DFT results

V2Se3 (Cm)
functional: DFT-r2SCAN
remark: doubtful: a missing or small moment may come from starting with too little spin, or none
formation energy: -0.8 eV per atom

Hg4PbSe5 (Imm2)
functional: DFT-r2SCAN
formation energy: -0.3 eV per atom